Simulation summary

ordered MoSe1.5S0.5 (space group P-6m2); GW (G0W0@r²SCAN); calculated VBM–CBM gap: 0.8 eV